Simulation summary

Calculations on an In atom (with a share of the trapped electrons; neighbours O at 2.19, 2.22, 2.40 and 2.44 Å; nearest metal Zn at 2.94 Å; 1.94 Å from the defect) at an O vacancy with one H 2.2 Å away (charge -1; as H on metal; the missing O was bonded to 1 In and 3 Zn; the metals nearest to the vacant site are Zn at 1.5 Å, In at 1.9 Å, Zn at 2.4 Å, Zn at 2.5 Å and Zn at 3.7 Å) in amorphous In-Ga-Zn oxide (In:Ga:Zn = 2:1:2) with HSE06 on r2SCAN geometries (remark: such values missed their lab check, which had only other elements; a learned potential made the glass; metals trap two of the electrons, and in HSE06 such forms are almost never as stable as charge +1) yield a nuclear quadrupole interaction constant C_Q(¹¹⁵In) of -270 MHz and an asymmetry η$_Q$ of the quadrupole coupling tensor of 0.61.
Calculations on interstitial Au in 4H-SiC (space group P63mc) (4H polytype, charge 0, spin 1/2, about C1 symmetry, nucleus: Si with 4 C at 1.85 to 1.91 Å and 1 Si at 2.45 Å, 2.45 Å from the atom with the most spin) with r2SCAN on HSE06 geometries (remark: this charge is never the stable one) yield a ∫(ρ↑ − ρ↓) dV over the atom's Voronoi cell of 0.034 electrons.
With optB88-vdW on rev-vdW-DF2 geometries, we obtain for an ordered monolayer of the phosphonic acid C11H25O4P (R-PO(OH)2 → RPO3H* + ½ H2, R = 11-hydroxyundecyl) on unmodified platinum (111) (5 molecules per nm², 1 per cell) (remark: this kind of calculation missed its lab check; such changes were mostly too negative; noisy by about 0.05 eV; includes a rearrangement of the surface) a work function change upon coating of -1.90 eV.
With G0W0@ωB97X-D3(BJ)//ωB97X-D3(BJ), we obtain for gaseous TeO(OH)2 (name: dihydroxooxotellurium) (remark: not checked against measurements) a binding energy of the occupied level numbered 2 from the HOMO, degenerate sets counted once of 10.9 eV, a binding energy of the occupied level numbered 3 from the HOMO, degenerate sets counted once of 12.2 eV, a binding energy of the occupied level numbered 4 from the HOMO, degenerate sets counted once of 12.5 eV, a binding energy of the occupied level numbered 5 from the HOMO, degenerate sets counted once of 12.8 eV, a binding energy of the occupied level numbered 6 from the HOMO, degenerate sets counted once of 14.4 eV and a binding energy of the occupied level numbered 7 from the HOMO, degenerate sets counted once of 14.5 eV.
Calculations on a surface Ga atom (bonded to 3 As, and to C of the adsorbate; 0.3 Å below the adsorbate-free surface's top heavy atom) beside intact adsorbed Pt(MeCp)Me3 on bare, unpassivated (110) GaAs (coverage 0.74 per nm²) with PBEsol ΔSCF on r2SCAN+rVV10 geometries (remark: its lab check passed, but had no case like this; partly dissociated, with a bond stretched by over 18%) yield a Ga 2p3/2 chemical shift referenced to the substrate's own Ga 2p3/2 line of -0.24 eV.
Calculations on gaseous Si(NHSiMe3) (name: (trimethylsilylamido)silicon) with binary-encounter-Bethe (BEB) theory on G0W0 levels//ωB97X-D3(BJ) (remark: not checked against measurements) yield an electron impact energy at maximum σ$_{ion}$ of 65 eV.
With ωB97M-V/SMD//B3LYP-D4, we obtain for Si–N bond cleavage in SiF$_3$-N(CH$_3$)SiH$_3$ (a cluster model of SiCN) by H$_3$PO$_4$ in aqueous solution (3 further explicit waters, etchant at 1 mol/L, associative path) (remark: this method missed its lab check; rough, as its top isn't a saddle; ωB97M-V's Si-N barriers are far below those from measured etch rates) an electronic part (gas phase) of the Gibbs activation barrier at 25 °C of 72.8 kJ mol⁻¹, an implicit solvation contribution to the free energy barrier at 25 °C of -1.4 kJ mol⁻¹, a zero-point energy contribution to the Gibbs free energy of activation at 25 °C of -13.9 kJ mol⁻¹, a ΔH‡_thermal (25 °C, excl. ZPE) of 3.7 kJ mol⁻¹ and an entropic contribution (−TΔS‡) to the Gibbs free energy of activation at 25 °C of -12.1 kJ mol⁻¹.
Calculations on the gas-phase dissociative ionization e⁻ + Ru(vtms)(CO)3 → Ru(vtms)(CO)2⁺ + CO + 2 e⁻ (vtms: vinyltrimethylsilane) with B2GP-PLYP-D3(BJ)//ωB97X-D3(BJ) (remark: not checked against measurements) yield a 0 K thermochemical limit for the reaction of 8.47 eV.
With r²SCAN, we obtain for near-interface Hf_Si in the HfO$_2$/Si(001) system (2.7 Å into the Si from interface 2, the lower (001) face of Si against HfO2, at a site bonded to 4 Si, Fermi level at the VBM of Si, against hcp Hf and Si) (remark: one site in one model; not converged with the cell's size; not checked against measurements) a formation energy, charge state +1 of 2.24 eV and a formation energy, charge state 0 of 2.03 eV.
Calculations on $\mathrm{Ge_{Y}}$-$\mathrm{H_{i}}$ in bixbyite Y$_2$O$_3$ (charge 0, C1 symmetry, local vibrational mode: the highest of 3, mainly a stretch of O-H) with r²SCAN (remark: rough, as the stretch pulls hard on its neighbours) yield a deuterium isotopic shift Δν in the harmonic approximation (D substituted for the defect H) of -801.3 cm-1, a harmonic frequency ratio r = ω(H)/ω(D) for deuterium substitution of the defect's hydrogen of 1.374 and a change in harmonic vibrational frequency on ¹⁸O labelling of one ¹⁶O lying 1.00 Å from the H of the defect of -9.4 cm-1.
With LAK on r2SCAN geometries, we obtain for an In atom (bonded to 6 O; 3.15 Å from the defect) at interstitial H (charge -1; as a hydroxyl; nearest metals In at 2.6 Å, In at 2.6 Å, In at 2.7 Å, In at 2.7 Å and In at 3.1 Å) in amorphous oxide of In and Ga in the atomic ratio 3:1 (remark: such values missed their lab check, which had only other elements; a learned potential made the glass; metals trap two of the electrons, and in HSE06 such forms are almost never as stable as charge +1; includes a lasting rearrangement of the glass) a nuclear quadrupole interaction constant C_Q(¹¹⁵In) of -226 MHz.
Calculations on $\mathrm{S_{N}}$-$\mathrm{N_{i}}$ in GaN (in its lowest form at each charge) with r²SCAN (remark: the pair may not be bound; not checked against measurements) yield a lowest eigenvalue of the elastic dipole tensor in charge state +1, with the Fermi level at the VBM (positive for lattice expansion) of 20.5 eV, an intermediate principal value of the force dipole tensor (elastic dipole, positive for dilation of the crystal) in the +1 charge state, E$_F$ at the valence band top of 23.5 eV and a largest principal value of the elastic dipole tensor in charge state +1 with the Fermi level at the VBM (positive for lattice expansion) of 33.8 eV.
With r2SCAN on PBEsol geometries, we obtain for Mo randomly substituted for W in hexagonal WC (space group P-6m2) (11.8 per 100 lattice sites, or 24% of the W sites) an approximate W share of the projected DOS at the Fermi level of 65 %, an approximate C share of the projected DOS at the Fermi level of 12 % and an approximate Mo share of the projected DOS at the Fermi level of 23 %.
Calculations on gaseous AuCl3 (name: gold trichloride) with G0W0@ωB97X-D3(BJ)//ωB97X-D3(BJ) (remark: not checked against measurements) yield a binding energy of the occupied level numbered 1 from the HOMO, degenerate sets counted once of 11.1 eV, a binding energy of the occupied level numbered 2 from the HOMO, degenerate sets counted once of 11.8 eV, a binding energy of the occupied level numbered 3 from the HOMO, degenerate sets counted once of 12.2 eV, a binding energy of the occupied level numbered 4 from the HOMO, degenerate sets counted once of 12.5 eV, a binding energy of the occupied level numbered 5 from the HOMO, degenerate sets counted once of 13.0 eV and a binding energy of the occupied level numbered 6 from the HOMO, degenerate sets counted once of 13.2 eV.
With PBEsol ΔSCF on r2SCAN+rVV10 geometries, we obtain for a surface O atom (bonded to Hf, and to Zr of the adsorbate; 0.3 Å above the adsorbate-free surface's top heavy atom) beside the adsorbed product of the step O-H* + O-Zr(NMe2)3* → (O)2Zr(NMe2)2* + HNMe2 (earlier: Zr(NMe2)4 binds at O-H and loses NMe2 as HNMe2) on hydroxylated monoclinic HfO2(-111), with 2.3 terminal OH and 2.3 bridging OH per nm² (coverage 0.76 per nm²) (remark: its lab check passed, but had no case like this; the product may have lower forms) an O 1s binding energy (referenced to the vacuum level of the adsorbate-free surface, calibrated to one measured line) of 534.21 eV and an O 1s chemical shift referenced to the substrate's own O 1s line of -1.14 eV.
With HSE06 (partly with r2SCAN force constants) + T-matrix and Boltzmann transport, we obtain for the $\mathrm{F_{Te}}$ defect in ZnTe (charge +1, F relaxed off the site, no free-carrier scattering, 1e20 defects/cm³) (remark: the same calculation in r2SCAN missed its lab check on dopants that give free carriers; the defect's scattering is probably a little low) a defect contribution to the mean phonon scattering rate at 0.5 THz of 0.85 ns⁻¹, a defect contribution to the mean phonon scattering rate at 1 THz of 27 ns⁻¹, a defect contribution to the mean phonon scattering rate at 1.5 THz of 74 ns⁻¹ and a defect contribution to the mean phonon scattering rate at 2 THz of 80 ns⁻¹.
Calculations on gaseous BH2I (name: iodoborane) with binary-encounter-Bethe (BEB) theory on G0W0 levels//ωB97X-D3(BJ) (remark: not checked against measurements) yield an electron-impact total ionization cross section (TICS) at 10 eV of 0.00548 Å², an electron-impact total ionization cross section (TICS) at 12 eV of 0.646 Å², an electron-impact total ionization cross section (TICS) at 15 eV of 2.04 Å², an electron-impact total ionization cross section (TICS) at 20 eV of 4.16 Å², an electron-impact total ionization cross section (TICS) at 30 eV of 6.73 Å² and an electron-impact total ionization cross section (TICS) at 50 eV of 8.18 Å².
With G0W0@ωB97X-D3(BJ)//ωB97X-D3(BJ), we obtain for gaseous Fe(CO)2 (name: dicarbonyliron) (remark: not checked against measurements) a binding energy of the occupied level numbered 1 from the HOMO, degenerate sets counted once of 6.2 eV, a binding energy of the occupied level numbered 2 from the HOMO, degenerate sets counted once of 7.3 eV, a binding energy of the occupied level numbered 3 from the HOMO, degenerate sets counted once of 7.8 eV, a binding energy of the occupied level numbered 4 from the HOMO, degenerate sets counted once of 9.0 eV, a binding energy of the occupied level numbered 5 from the HOMO, degenerate sets counted once of 10.2 eV and a binding energy of the occupied level numbered 6 from the HOMO, degenerate sets counted once of 14.4 eV.
With r2SCAN+rVV10, we obtain for the removal of one surface atom as GaCl3(g) on initially bare a-InGaZnO$_4$ with 3.4 HCl adsorbed per nm² (1.16 nm² cell) (remark: not checked against measurements; a rebuilt layer, which a real surface needn't reach; an upper bound; one patch of a glass that a learned potential made) a ΔE$_{removal}$ at the most favorable site found, with any ligands drawn from the surface of 5.47 eV.
With ωB97M-V/C-PCM//B3LYP-D4, we obtain for the NH$_3$-assisted hydrolysis of the Si–Si bond in the silicon cluster model SiH(OH)$_2$-SiH$_3$ in aqueous solution (3 further explicit waters, etchant at 1 mol/L, associative path) (remark: this method missed its lab check) a Gibbs free energy change from the separated reactants to the product complex at 25 °C of -94.2 kJ mol⁻¹.
Calculations on an In atom (bonded to 6 O; to 5 O without the defect; 2.70 Å from the defect) at interstitial H (charge -1; as a hydroxyl; nearest metals Zn at 2.5 Å, Ga at 2.7 Å, In at 2.7 Å, Zn at 2.7 Å and In at 2.9 Å) in non-crystalline In–Ga–Zn oxide with [In]:[Ga]:[Zn] = 3:1:1 with r²SCAN (remark: such values missed their lab check, which had only other elements; a learned potential made the glass; it may ionize in a larger cell; metals trap two of the electrons, and in HSE06 such forms are almost never as stable as charge +1) yield a nuclear quadrupole interaction constant C_Q(¹¹⁵In) of 123 MHz and an asymmetry η$_Q$ of the quadrupole coupling tensor of 0.58.
With r2SCAN+rVV10//rev-vdW-DF2, we obtain for the reaction IrCp(CO)2(g) + 9/5 N2H4(g) → Ir(s) + 18/5 HCN(g) + 2 CO(g) + 3/2 H2(g) + 7/5 CH4(g) (remark: this method missed its lab check, putting depositions too far uphill) an electronic reaction energy ΔE$_r$ of 3.74 eV, a ΔG at 200 °C with each gas at 1 bar of -1.06 eV, a ΔG at 300 °C with each gas at 1 bar of -1.89 eV and a ΔG at 400 °C with each gas at 1 bar of -2.72 eV.
Calculations on $\mathrm{Ge_{Al}}$-$\mathrm{V_{O}}$ in alpha-Al$_2$O$_3$ (space group R-3c) (net spin 1 μB at charge -2 and 0 μB at charge -3) with DD-r2SCAN (remark: the same atoms are lower as another defect; a lower electronic state was found; such barriers missed their lab check, and real ones can be far lower) yield a ΔE$_b$ for electron capture, q = -2 (classical, from potential energy curves along the configuration coordinate) of 0.04 eV and a Marcus barrier for electron capture in charge state -2 of 0.05 eV.
With RPBE ΔSCF on r2SCAN+rVV10 geometries, we obtain for a C atom (bonded to 2 C and N; one of 2 alike) of intact adsorbed benzotriazole on clean NiSi(010) surface (indexed in Pnma with b as the shortest axis) (coverage 0.89 per nm²) (remark: not checked against measurements; the thin slab distorts; the surface is metastable, as it has a lower form) a core-level C 1s binding-energy shift (relative to C bonded to N and 2 C in gaseous benzotriazole, a mean over 2 such atoms, after adding the adsorbate-free surface's work function) of -1.33 eV.
Calculations on the reaction Si-OH + H2S → Si-SH + H2O of one molecule with one Si-OH bond in a-SiO$_2$ (1 OH per 6 Si, Si$_{36}$O$_{75}$H$_6$ supercell) (at one 1.61 Å bond picked for a low transition state, with the attacked Si bonded to 4 O, and the leaving O to 1 H and 1 Si at an angle of 119° to the bond) with r2SCAN on r2SCAN+rVV10 geometries (remark: not checked against measurements; the glass is a bond-switching model) yield a reactant complex energy with respect to the isolated molecule and the empty glass of -0.18 eV.
Calculations on the (21-31) twinning boundary in Zr (hcp) with LAK + Landauer transport (remark: the same calculation in r2SCAN missed its lab check; may depend on the cell's size) yield a specific resistance of 3.04 fΩ m², a ⟨R⟩, average electron reflection probability of 59.2 % and a Landauer conductance per unit cross-sectional area of 0.1944 ×10¹⁵ S/m².
With ωB97M-V/SMD//B3LYP-D4 with no outer waters, we obtain for the neutral complex [Zr(C$_6$H$_{10}$NO$_4$)(OH)(H$_2$O)$_2$] in water (capped octahedral, singlet, ligand bound by 2 alcohol O, 1 amine N and 1 carboxyl O; ligand, in any protonation state: bicinate) a HOMO energy of -9.760 eV, an E$_{LUMO}$ (possibly a diffuse state) of 0.673 eV, a continuum solvation energy of -162.5 kJ mol⁻¹ and a dipole moment μ of 12.05 D.
With TASK on r2SCAN geometries, we obtain for Cl-doped wurtzite CdS (P6₃mc) with Cl on 2.78% of the S sites (5.5×10²⁰ cm⁻³) (periodic array of neutral dopants, at the undoped r2SCAN+rVV10 lattice, no spin-orbit coupling) (remark: the same calculation in HSE06 missed its lab check) a calculated doped-minus-undoped band gap difference using the host-like band edges of -0.061 eV.
Calculations on interstitial N paired with Ir substituting for Cu in cubic Cu (space group Fm-3m) (108-site supercell, 1.95 Å apart, sharing 4 host neighbours, N beside 5 Cu) with RPBE on rescaled r2SCAN geometries (remark: not checked against measurements; may not be converged with the k-mesh) yield a binding energy E$_b$ (positive values indicate an attractive interaction) of 0.054 eV.
Calculations on the gas-phase dissociative electron attachment e⁻ + MnCp(CO)2(N2) → MnCp(CO)2⁻ + N2 with ωB97M-V//ωB97X-D3(BJ) (remark: not checked against measurements; the double hybrid and the other functionals disagree) yield a 0 K thermochemical limit for the reaction of -0.41 eV.
With r²SCAN, we obtain for an O atom (bonded to 4 Zn; 3.55 Å from the defect) at interstitial H (charge -1; as a hydroxyl; nearest metals Zn at 2.4 Å, Zn at 2.4 Å, Zn at 2.4 Å, Ga at 2.6 Å and In at 2.7 Å) in non-crystalline In–Ga–Zn oxide with [In]:[Ga]:[Zn] = 5:1:6 (remark: not checked against measurements; a learned potential made the glass; it may ionize in a larger cell; metals trap two of the electrons, and in HSE06 such forms are almost never as stable as charge +1; includes a lasting rearrangement of the glass; without the cell's charged background, about 0.2 eV higher per unit of positive charge; with the core hole its sign may differ) an O 1s binding energy shift without final-state effects, relative to the O average in the defect-free film of -0.13 eV and an initial-state oxygen 1s core-electron binding energy minus that of the same atom without the defect of -0.22 eV.
With r2SCAN+rVV10 on r2SCAN geometries, we obtain for one impact of a neutral 50 eV Ar atom on free monolayer of h-BN (incident along the normal, aimed at a point 0.1 Å from the highest B atom, on a line that passes 0.10 Å from B at the top and 1.38 Å from N at the top, slab at 0 K) (remark: not checked against measurements; one trajectory, not a mean) a reaction energy for initial slab + free projectile → relaxed slab + outgoing species at rest of 16.38 eV.